Calculated properties

PBEsol on HSE06 geometries run on wurtzite AlN (P63mc), C on N's site next to Si on Al's site, charge +1, spin 1/2, about Cs symmetry, nucleus: Al with 4 N at 1.88 to 1.94 Å, 2.95 Å from the atom with the most spin (remark: the sign means little, as η is near 1) finished: e²qQ/h of ²⁷Al = 3.36 MHz